tetragonal Cd<sub>2</sub>GaZr<sub>5</sub> [I4/mcm, no. 140]
functional: PBEsol
density of states within about 0.4 eV of the Fermi energy: 1.204 states/eV per atom

tetragonal MoBaO<sub>4</sub>, P<sub>Mo</sub> defect, 1 out of 4
functional: PBEsol
M<sub>tot</sub> per cell: 1 μB
largest single-site spin moment (m<sub>max</sub>): 0.175 μB

monoclinic Ag<sub>7</sub>Au<sub>3</sub> [C2/m, no. 12], (1 1 0) slab, d<sub>slab</sub> = 7.8 Å
functional: r²SCAN
work function Φ: 4.26 eV

TiSiSb, (100)-oriented film, ≈9-Å-thick layer, indices in the ordered crystal's lattice basis
functional: PBEsol
lattice parameter a: 3.598 Å
b-axis length: 8.106 Å
mean NN distance: 2.638 Å
vertical height h between the lowest and highest atoms: 7.423 Å

orthorhombic AlAgRuMo<sub>5</sub> [Pmm2, no. 25], Si<sub>Al</sub> defect, 1 out of 4
functional: r²SCAN
density of states within about 0.4 eV of the Fermi energy: 0.584 states/eV per atom

Cd2SnSi2O8 [C2/m], S substituting for O (site 2 of 4), 1 in 16
functional: vdW-DF2
remark: doubtful: it includes the strain energy of another functional's geometry
energy of substitution: 3.33 eV

monoclinic Sc<sub>2</sub>YLaO<sub>8</sub> [Cm, no. 8]
functional: HSE06+BSE
reflectivity R(λ = 589 nm): 13.11 %
n(589 nm): 2.135

monoclinic LaAs<sub>2</sub> [P2<sub>1</sub>/c, no. 14], (0 0 1) slab, d<sub>slab</sub> = 10.2 Å
functional: LDA
E<sub>surf</sub>: 1.15 J/m²